Simulation summary

Calculations on a shorted MIM capacitor with a wurtzite Al0.67Sc0.33N(0001) dielectric and W(110) electrodes (10 cation layers thick, ordered alloy with zigzag minority-cation chains, bcc W strained to match the film, abrupt interfaces, single domain) with r2SCAN+rVV10 (remark: not checked against measurements) yield a polarisation perpendicular to the film for its central atomic structure at E = 0, relative to the h-BN-like layered phase of 108.8 μC/cm², a D-field in the middle of the film of 109.9 μC/cm², an out-of-plane strain at the film centre with respect to bulk constrained to the same in-plane lattice of 0.3 % and a bulk-averaged out-of-plane polar cation–anion offset Δz_bulk of 0.50 Å.

Calculations on a tetragonal PbZr0.5Ti0.5O3(001) thin film (space group P4mm) with rhodium (001) top and bottom electrodes shorted together (16 cation planes thick, ending in (Zr,Ti)O2 below and PbO above, ordered alloy, fcc Rh strained to fit the film, single domain, polarized toward the top interface) with r2SCAN+rVV10 (remark: not checked against measurements; the electrode is strained by up to 6.0%) yield a zero-field P_⊥ of the film-center structure of 83.1 μC/cm², a D-field in the middle of the film of 82.7 μC/cm² and an out-of-plane strain at the film centre with respect to bulk constrained to the same in-plane lattice of -0.1 %.

With r2SCAN+rVV10, we obtain for a shorted capacitor of wurtzite Zn0.67Mg0.33O (0001) between Al-ended RhAl(001) electrodes (8 cation planes thick, ordered alloy with zigzag chains of the rarer cation, CsCl-type RhAl strained to fit the film, single domain) (remark: not checked against measurements; the electrode is strained by up to 5.8%; an interface reacted; a band edge is near the Fermi level in r2SCAN+rVV10, so carriers may spill into the film) a polarisation perpendicular to the film for its central atomic structure at E = 0, relative to the h-BN-like layered phase of 84.5 μC/cm² and a D-field in the middle of the film of 85.7 μC/cm².

With r2SCAN+rVV10, we obtain for a wurtzite Al0.67Sc0.33N (0001) film on a Pt(111) bottom contact and under a Pd(111) top contact, electrodes shorted (8 cation planes thick, ordered alloy with zigzag chains of the rarer cation, fcc Pt and fcc Pd strained to fit the film, abrupt single-domain model, polarized toward the top interface) (remark: not checked against measurements) a polarisation perpendicular to the film for its central atomic structure at E = 0, relative to the h-BN-like layered phase of 105.8 μC/cm², a D-field in the middle of the film of 105.7 μC/cm², an out-of-plane strain at the film centre with respect to bulk constrained to the same in-plane lattice of -0.2 % and a bulk-averaged out-of-plane polar cation–anion offset Δz_bulk of 0.50 Å.

With r2SCAN+rVV10, we obtain for a shorted capacitor of polar (Pca21) Hf0.5Zr0.5O2 (001) between RuAl(110) electrodes (8 cation planes thick, ordered alloy, CsCl-type RuAl strained to fit the film, abrupt single-domain model, polarization counted from cubic fluorite, with 1/2 N added for each outermost cation at its top interface, polarized away from the top interface) (remark: not checked against measurements) an out-of-plane polarization change ΔP_z from cubic fluorite to the film-center structure at zero field of 53.5 μC/cm², a D-field in the middle of the film of 53.3 μC/cm², an out-of-plane strain at the film centre with respect to bulk constrained to the same in-plane lattice of -0.1 % and a bulk-averaged out-of-plane polar cation–anion offset Δz_bulk of 0.29 Å.

Calculations on a metal-ferroelectric-metal stack of (111)-oriented Pca2_1 HfO2 and Ag(111) electrodes at zero bias (thickness 6 cation planes, fcc-Ag strained in plane to the ferroelectric, atomically sharp interfaces, monodomain, polarization with respect to the cubic fluorite phase) with r2SCAN+rVV10 (remark: not checked against measurements; the electrode is strained by up to 7.0%; an electrode reconstructed) yield an out-of-plane polarization change ΔP_z from cubic fluorite to the film-center structure at zero field of 26.3 μC/cm², a D-field in the middle of the film of 24.5 μC/cm² and an out-of-plane strain at the film centre with respect to bulk constrained to the same in-plane lattice of 0.1 %.

With r2SCAN+rVV10, we obtain for a metal-ferroelectric-metal stack of (111)-oriented Pca2_1 Hf0.5Zr0.5O2 and Rh(111) electrodes at zero bias (6 cation planes thick, ordered alloy, fcc Rh strained to fit the film, abrupt single-domain model, polarization counted from cubic fluorite, with 1/2 O added for each outermost cation at its top interface, polarized away from the top interface) (remark: not checked against measurements) an out-of-plane polarization change ΔP_z from cubic fluorite to the film-center structure at zero field of 26.3 μC/cm², a D-field in the middle of the film of 25.0 μC/cm², an out-of-plane strain at the film centre with respect to bulk constrained to the same in-plane lattice of 0.1 % and a bulk-averaged out-of-plane polar cation–anion offset Δz_bulk of 0.17 Å.